Th3GeO8 (I-42m, No. 121) was studied in r²SCAN, where its crystal density equals 8.75 g/cm3, its energy above the convex hull of competing phases equals 74 meV atom⁻¹ and its energy of cohesion equals 7.23 eV/atom.
Within r2SCAN+rVV10, the (310) facet of W3Ru5B2 (P4/mbm, No. 127) is found to have a surface energy of 2.93 J m-2.
Th2Zr3Si4 (P41212) was studied in r²SCAN, where its cell volume per atom equals 21.1 Å³ per atom.
Tm2PbTe (R-3m) was studied in r2SCAN+rVV10, where its crystal density equals 9.65 g/cm3, its energy above the convex hull of competing phases equals 15 meV atom⁻¹ and its Fermi-level density of states equals 0.15 per eV per atom.